We ran r2SCAN meta-GGA on Mg2Cu2In (C2/m) and found that its reflectivity (450 nm) is 70 %, its reflectivity (550 nm) is 62 %, its reflectivity (633 nm) is 60 % and its reflectivity (650 nm) is 61 %. We ran r2SCAN meta-GGA on Sc10Si3As3 (P-62m) and found that its reflectivity (450 nm) is 43 %, its reflectivity (550 nm) is 43 %, its reflectivity (633 nm) is 45 % and its reflectivity (650 nm) is 45 %. When Ce4FeBi2 (I4/mmm) is calculated with r2SCAN+rVV10, the reflectivity (450 nm) is 47 %, the reflectivity (550 nm) is 46 %, the reflectivity (633 nm) is 43 % and the reflectivity (650 nm) is 43 %. We ran r2SCAN meta-GGA on Y3CSb (Cmmm) and found that its reflectivity (450 nm) is 36 %, its reflectivity (550 nm) is 36 %, its reflectivity (633 nm) is 37 % and its reflectivity (650 nm) is 37 %. When SrCaAu4 (Immm) is calculated with r2SCAN meta-GGA, the reflectivity (450 nm) is 45 %, the reflectivity (550 nm) is 50 %, the reflectivity (633 nm) is 45 % and the reflectivity (650 nm) is 44 %. We ran r2SCAN meta-GGA on Sr3Pd2Au2Sn4 (Immm) and found that its reflectivity (450 nm) is 42 %, its reflectivity (550 nm) is 48 %, its reflectivity (633 nm) is 51 % and its reflectivity (650 nm) is 52 %. We ran r2SCAN meta-GGA on LaIr2GaSi (P4/nmm) and found that its reflectivity (450 nm) is 48 %, its reflectivity (550 nm) is 47 %, its reflectivity (633 nm) is 48 % and its reflectivity (650 nm) is 50 %. When Pr2Ni2Sn (Immm) is calculated with r2SCAN meta-GGA, the reflectivity (450 nm) is 48 %, the reflectivity (550 nm) is 56 %, the reflectivity (633 nm) is 57 % and the reflectivity (650 nm) is 57 %.